Calculated properties

bare Mo(110), MoF6 adsorbed on a full inhibitor layer of acetic acid (bound by AcOH → C2H3O* + O* + ½ H2; 3.9 per nm²), 1.54 nm² cell
functional: r2SCAN+rVV10
remark: the adsorbed precursor is ionized, so this holds only at about one per cell
minimum F(molecule)–H(inhibitor) distance: 2.16 Å
height of the precursor's Mo relative to the undisturbed layer's topmost non-H atom: 1.4 Å
Bader net charge of the adsorbate: -0.73 e

clean Cu(111) surface, bis(hexafluoroacetylacetonato)copper adsorbed on a full inhibitor layer of aniline (bound by aniline → C6H6N* + ½ H2; 5.4 per nm²), 1.48 nm² supercell
functional: r2SCAN+rVV10
remark: crowded by its periodic images
minimum F(molecule)–H(inhibitor) distance: 2.42 Å
height of the precursor's Cu relative to the undisturbed layer's topmost non-H atom: 3.0 Å
Bader net charge of the adsorbate: -0.26 e

clean W(110) surface, WF6 adsorbed on a full inhibitor layer of acetylacetone (enol) (bound by Hacac → C5H7O2* + ½ H2; 2.7 per nm²), 1.48 nm² supercell
functional: r2SCAN+rVV10
remark: the adsorbed precursor is ionized, so this holds only at about one per cell
minimum F(molecule)–H(inhibitor) distance: 2.18 Å
height of the precursor's W relative to the undisturbed layer's topmost non-H atom: 2.7 Å
Bader net charge of the adsorbate: -0.50 e